Q: What does PBEsol give for Ag3GeS4 (I-42m)?
A: The bulk modulus is 69 GPa.

Task: estimate the Stillinger-Weber (force field) result for Zn5STe4 (R3m).
Answer: bulk modulus 69 GPa

Task: estimate the HISS result for FrRuF6 (R-3).
Answer: bulk modulus 6 GPa

Task: estimate the rev-vdW-DF2 result for Sn3S2SeTe3 (R3) (remark: doubtful: it relaxed to a cell whose proportions differ from the given one's by over 8%).
Answer: bulk modulus 36 GPa